DFT-r2SCAN gives AgCuInGaTe₄ in I-4 a net magnetic moment of 0.00 μB/atom. DFT-r2SCAN predicts that RhCu47Sn16 in Cm has a shear modulus of 44 GPa and a Young's modulus of 119 GPa. RPBE gives the (111) face of U₄Ir₇Ge₆ in Im-3m an adsorption energy of CO by RPBE of -1.467 eV. DFT-r2SCAN predicts that the (110) face of K₂PtAs₂ in Cmcm has an ionization energy of 1.58 eV. DFT-r2SCAN predicts that TiOsGe in Ima2 has a density of 11.49 g/cm³, an energy above competing phases of -39 meV/atom, a cohesive energy of 6.14 eV/atom and a states at Fermi level of 0.27 per eV per atom. DFT-r2SCAN gives the (103) face of Ce₂InO₂ in I4/mmm (remark: on (103), C next to Ce, H to Ce and In) a barrier to splitting adsorbed CH4 in r2SCAN of 1.15 eV, a barrier to splitting gaseous CH4 in r2SCAN of 0.98 eV and a transition-state energy for splitting CH4 in r2SCAN of 0.98 eV. HSEsol predicts that Mg₇HgCd₈Te₄Se₁₂ in P1 has a calculated band gap with spin-orbit coupling of 1.82 eV, a density of 4.96 g/cm³ and an energy above competing phases of 53 meV/atom. r2SCAN+rVV10 predicts that YAuTe₂ in P3m1 has a volume of 30.4 Å³/atom. r2SCAN+rVV10 gives the (301) surface of ScTe2 in Pnma a surface energy of 0.42 J/m2. DFT-r2SCAN gives GdTl in P4/mmm a volume of 27.4 Å³/atom. r2SCAN+rVV10 predicts that Y₂CuTe in Cmcm has an elongation of the equilibrium shape of 1.06, a flatness of the equilibrium shape of 2.142, a share of the equilibrium shape on its main form of face of 51 %, a mean surface energy of the equilibrium shape of 0.66 J/m², a formation energy of a 5 nm particle of -0.715 eV per atom and a sphericity of the equilibrium shape of 0.78. DFT-r2SCAN gives LaMo6Se4S4 in P1 a bulk modulus of 80 GPa. r2SCAN, against HSE06's band edges gives the Be interstitial (Beᵢ) in ScAl₃N₄ in Cm a defect's donor level, below the conduction-band bottom of 0.61 eV, a defect's acceptor level, above the valence-band top of 4.78 eV and a defect's deepest level, from the nearer band edge of 1.45 eV. r2SCAN+rVV10 predicts that NaCu₃Te₂ in R-3m has a calculated least direct gap of 0.63 eV. DFT-r2SCAN predicts that Ba₂Pd₅As₃ in Ibam has a net magnetic moment of 0.00 μB/atom. DFT-r2SCAN gives BaSnS3 in Pnma a depth of the self-trapped electron's level of 0.53 eV, an electron self-trapping energy of 0.11 eV and a self-trapping energy of an electron on a metal or metalloid of 0.11 eV. HSE06+D3 predicts that InSiS₃ in P-31m has a calculated least direct gap of 3.02 eV, a calculated band gap with spin-orbit coupling of 2.15 eV, a density of 3.82 g/cm³ and an energy above competing phases of 4 meV/atom. r2SCAN, against HSE06's band edges predicts that the Na interstitial (Naᵢ) in Ba₃Sc₄O₉ in R-3m (remark: with a trapped carrier that spread in a larger cell) has a defect's donor level, below the conduction-band bottom of 0.48 eV and a defect's deepest level, from the nearer band edge of 0.48 eV. r2SCAN, against HSE06's band edges gives the Sn interstitial (Snᵢ) in spinel Mg₂GeO₄ a defect's donor level, below the conduction-band bottom of 1.51 eV, a defect's acceptor level, above the valence-band top of 5.10 eV and a defect's deepest level, from the nearer band edge of 1.93 eV. DD-r2SCANH with spin-orbit coupling predicts that RbLi2PSe4 in I-42m has an excess of the least direct gap over the band gap by DD-r2SCANH of 0.00 eV. DFT-r2SCAN predicts that Zr₃SnO₈ in P-1 has a net magnetic moment of 0.00 μB/atom. r2SCAN+rVV10 predicts that the (100) face of In₄SbTe₃ in I4/mmm has a surface energy of 0.40 J/m2. r2SCAN+rVV10 predicts that the (001) surface of Hg8Zn3ReTe12 in P1 has a surface energy of 0.32 J/m2. r2SCAN+rVV10 gives the (20-1) face of In₇BSe₂₀ in Cm a surface energy of 0.15 J/m2.